Calculated properties

Crystal; Space group; Method; Shear elastic modulus [GPa]; E-modulus [GPa]
ScTi3Pt3AuGe4; Pmm2; DFT-PBEsol; 58; 154
K2Ag8MnAl5F28; P4/m; r2SCAN+rVV10; 22; 59
TiFeCo2; P4/mmm; DFT (r2SCAN); 107; 267
LiMg3AlTeSe4; R-3m; r2SCAN+rVV10; 22; 56